Calculated properties

[rev-vdW-DF2] an adlayer of atomic P on Ni-terminated δ-Ni2Si(100) (axes b < a < c), 1.05 nm² cell (remark: not checked against measurements; at best metastable in rev-vdW-DF2): mean formation energy per adsorbate (17.2 per nm², against PH3(g) and H2(g)) = -0.45 eV
[rev-vdW-DF2] the reaction CHCHCHCHCH* → CHCHCHCHC* + H* on Co(0001) (remark: not checked against measurements): reaction energy (each species adsorbed separately) = -0.18 eV
[PBE0-D3(BJ)] gaseous AuMe(NCMe), NCMe: acetonitrile: dipole moment = 7.89 D, HOMO energy = -6.25 eV, computed HOMO-LUMO gap = 5.53 eV, zero-point energy = 217.5 kJ/mol, standard entropy at 298 K = 366 J/(mol K), harmonic wavenumber of the strongest infrared band = 3029 cm-1
[r²SCAN] 2Si+1Ga-backed N dangling-bond trap near Si3N4 on polar-face Al0.25Ga0.75N, 1.1 Å into the amorphous Si3N4 from interface 1, the metal face, (0001), of Al0.25Ga0.75N against Si3N4 (remark: one site in one model; the same calculation in HSE06 missed its lab check): effective correlation energy U (charge 0) = 0.62 eV
[r²SCAN] the (43-74) twin boundary in WC-type TaN (remark: not checked against measurements; a lower structure may exist): work of separation to the crystal's plain, relaxed faces = 3.88 J/m²
[r²SCAN+rVV10] (0001)-oriented wurtzite Al0.67Sc0.33N between shorted (111)-oriented platinum electrodes, 8 cation planes thick, ordered alloy with zigzag chains of the rarer cation, fcc Pt strained to fit the film, abrupt single-domain model, with 1/3 N removed for each outermost cation at its top interface, polarized away from the top interface (remark: not checked against measurements): out-of-plane electric field in the film (negative if it opposes the polarization) = 3.4 MV/cm
[r²SCAN+rVV10] Ti(OMe)4 adsorbed on bare Ge(100), with buckled dimers (p(2×2)), coverage 0.78 per nm², intact: net Bader charge on the adsorbate = -0.10 e, vacuum level shift on adsorption = -0.94 eV
[ωB97M-V/SMD//B3LYP-D4 with no outer waters] neutral complex [ReO2F2(OH)(H2O)] in water, distorted octahedral singlet complex: intrinsic atomic orbital charge on Re = 2.34 e, mean intrinsic atomic orbital charge per F ligand = -0.57 e, mean intrinsic atomic orbital charge per oxo ligand = -0.52 e, intrinsic atomic orbital charge on the hydroxide ligand = -0.31 e, intrinsic atomic orbital charge on the water ligand = 0.15 e, intrinsic atomic orbital charge on the most positive H = 0.443 e
[r²SCAN+rVV10] one Fe atom on suspended single-layer 1H-WSe2 with a pair of neighbouring V_Se in the upper face, saddle-point geometry for through-sheet diffusion: height above the sheet's mid-plane = -1.62 Å, Bader charge of Fe = 0.47 e, Hirshfeld moment of Fe = 2.23 μB, net spin moment = 2 μB, shortest Fe-W distance = 2.12 Å, shortest Fe-Se distance = 2.22 Å
[RPBE//rev-vdW-DF2] *RuO3 → *RuO2 + *O on Ru(0001) predosed with oxygen to 9.8 atoms nm⁻², slab cell with a surface area of 1.02 nm² (remark: any barrier to entering the layer is left out): energy of the transition state relative to the gas-phase reactant = -1.26 eV
[rev-vdW-DF2] (CH3)3CN(ads) layer on Mo2N(001) (β phase, Mo/N-term.), slab cell with a surface area of 1.62 nm² (remark: not checked against measurements; the surface itself rearranges; a forced packing, past saturation): mean formation energy per adsorbate (4.9 per nm², against CH4(g), NH3(g) and H2(g)) = 2.94 eV, mean formation energy per adsorbate (5.6 per nm², against CH4(g), NH3(g) and H2(g)) = 3.59 eV
[PBEsol on HSE06 geometries] Si(001) with an overlayer of SiO2 (model 2), interstitial H (charge -1; 3.8 Å into the amorphous SiO2 from the interface; nearest its centre are H at 0.0 Å, Si at 1.5 Å and O at 2.2 Å) in a stack (remark: atoms' shifts narrowly missed their lab check; one small model of the interface): initial-state Si 2p binding-energy shift caused by the defect (one atom 2.9 Å from the defect's centre) = -1.28 eV, initial-state O 1s binding-energy shift caused by the defect (one atom 3.1 Å from the defect's centre) = -0.51 eV, initial-state O 1s binding-energy shift caused by the defect (one atom 3.2 Å from the defect's centre) = -0.47 eV, initial-state Si 2p binding-energy shift caused by the defect (one atom 3.3 Å from the defect's centre) = -1.37 eV, initial-state O 1s binding-energy shift caused by the defect (one atom 3.5 Å from the defect's centre) = -0.76 eV, initial-state O 1s binding-energy shift caused by the defect (one atom 3.6 Å from the defect's centre, the lower in value of 2 sorts there) = -0.55 eV
[r²SCAN+rVV10] Fe-doped monoclinic HfO2 (P21/c) with Fe on 12.5% of cation sites and charge-compensating vacancies on 3.12% of O sites, relaxed lattice parameters and positions (zero stress), one Hf28Fe4O62 SQS, no configurational averaging: mean Bader charge of Fe = 1.87 e, mean Bader charge of Hf = 2.71 e, mean Bader charge of O = -1.35 e
[r²SCAN molecular dynamics] Si3N4, recoiling N atom, β-Si3N4 structure, off the threefold axes, bonded to 3 Si, 182-atom cell at 0 K, kicked about 3° off [10-10], 74° from pointing at a bonded neighbour, on a line that passes 0.2 Å from the N atom 4.2 Å ahead, one trajectory after a recoil of 20.6 eV: number of vacant N sites left = 1, number of vacant Si sites left = 0.00, number of atoms left out of place (interstitial, shifted or on another element's site) = 1, number of atoms that took a like atom's site = 1, final distance of the struck atom from its site = 4.1 Å
[r²SCAN] (-311) twin boundary in monoclinic HfO2: shortest Hf-Hf distance = 3.21 Å, shortest Hf-O distance = 1.99 Å, shortest O-O distance = 2.41 Å
[PBE0-D3(BJ)//ωB97X-D3(BJ)] gas-phase dissociation SiMe3(SH) → SiMe2(SH) + CH3 (remark: not checked against measurements): bond dissociation energy at 0 K = 3.72 eV
[HSE06] a C vacancy near the interface of SiO2 on 4H-SiC(11-20), 0.8 Å into the 4H-SiC from interface 2, at a site bonded to 1 O + 3 Si (remark: one site in one model; a metastable level; the defect moves or rebonds away from this site; includes a wider rearrangement of the stack; this method missed its lab check): transition level above valence band of 4H-SiC (+1/0) = 2.01 eV, transition level below conduction band of 4H-SiC (+1/0) = 1.12 eV, transition level above valence band of amorphous SiO2 (+1/0) = 4.12 eV, transition level below conduction band of amorphous SiO2 (+1/0) = 3.35 eV
[ωB97M-V//PBE0-D3(BJ)] the gas-phase reaction Pb(OiPr)2 → PbH(OiPr) + Me2CO (remark: not checked against measurements): reaction enthalpy at 298 K = 108.0 kJ/mol, Gibbs energy of reaction at 298 K and 1 bar = 54 kJ/mol, Gibbs energy of reaction at 500 K and 1 bar = 16 kJ/mol, Gibbs energy of reaction at 700 K and 1 bar = -23 kJ/mol
[r²SCAN] amorphous mixed oxide of indium, gallium and zinc in the atomic proportions 2:1:1, O atom (bonded to 1 In, 1 Ga and 1 Zn; 2.72 Å from the defect) at interstitial H (charge +1; as a hydroxyl; nearest metals Zn at 2.5 Å, In at 2.6 Å, In at 2.7 Å, In at 2.9 Å and In at 3.2 Å) (remark: not checked against measurements; a learned potential made the glass; without the cell's charged background, about 0.2 eV higher per unit of positive charge; with the core hole its sign may differ): initial-state O 1s binding-energy shift (relative to its element's mean in the defect-free film) = -0.33 eV, initial-state O 1s binding-energy shift (relative to the same atom without the defect) = 0.20 eV
[HSE06 on r²SCAN geometries (VASP)] GaP in F-43m, No. 216, Te_P at the ISF on the (111) plane, charge state +1, relative to its bulk site on the lower-energy side of the polar fault (remark: not checked against measurements; uncertain by about 0.005 eV from the potential step across the fault): site energy (0.4 Å from the fault's middle towards the anion face, in hexagonal stacking) = -0.039 eV, site energy (2.8 Å from the fault's middle towards the cation face, in hexagonal stacking) = -0.033 eV
[B2GP-PLYP-D3(BJ)//ωB97X-D3(BJ)] the gas-phase dissociative electron attachment e⁻ + SbMe2 → SbMe⁻ + CH3 (remark: not checked against measurements): thermochemical threshold energy at 0 K = 1.27 eV
[transition-state theory on optB88-vdW//r²SCAN+rVV10] amorphous SiO2 with 4.1 OH per 100 Å² of surface, reaction [CH3O3S]* + Mo(CO)6 → [CH3O3S]Mo(CO)5* + CO at a full inhibitor layer of methanesulfonic acid (bound by MeSO3H + OH* → CH3SO3* + H2O; 3.4 per nm²), less one molecule per cell,, lateral cell area 1.45 nm², under 10 Pa of gas (remark: not checked against measurements; one patch of a glass that a learned potential made; the slab has a lower form; with estimated vibrations): log10 of the net rate per site in s⁻¹, ignoring competing reactions (150 °C) = -6.6, log10 of the net rate per site in s⁻¹, ignoring competing reactions (250 °C) = -5.1, log10 of the net rate per site in s⁻¹, ignoring competing reactions (350 °C) = -4.1
[B2GP-PLYP-D3(BJ)//ωB97X-D3(BJ)] the gas-phase dissociation SiFBr2I → SiFBr2 + I (remark: not checked against measurements): bond dissociation energy at 0 K = 3.08 eV
[HSE06] substitutional nitrogen impurity (N_O) in an amorphous oxide of In and Ga in the atomic ratio 3:1, on a threefold O site with Ga (1.93, 1.93 Å) and In (2.13 Å) neighbors in the defect-free host, Fermi energy at the conduction band edge, with respect to ½N2 and ½O2 (remark: a learned potential made the glass; not checked against measurements, and a related check on crystals missed; one site in one model): formation energy (charge +1) = 4.59 eV, formation energy (charge -1) = 3.87 eV